DFT results

compound & system & method & remark & log10 of the uptake rate ratio of Ru(0001) to SiOCH at 150 °C & log10 of the uptake rate ratio of Ru(0001) to SiOCH at 250 °C & log10 of the uptake rate ratio of Ru(0001) to SiOCH at 350 °C \\
\hline
bare Ru(0001) versus methylated amorphous SiO₂ (SiOCH model) with 2.8 Si-CH₃ per nm² and 1.4 OH per nm² & initial uptake of bis(cyclopentadienyl)ruthenium after the inhibitor acetylacetone (enol) (100 Pa; a full layer wherever it stays), precursor at 10 Pa & transition-state theory on optB88-vdW//r²SCAN+rVV10 (no better than guessing on published processes) & r2SCAN+rVV10 missed its lab check on sticking probabilities; first steps on ideal surfaces, not a film's selectivity; one patch of a glass that a learned potential made; the slab may have a lower form; this approach missed its lab check on selectivity; uptake on Ru(0001) may be too high; uptake on SiOCH may be too low & 9.7 & 6.9 & 5.2 \\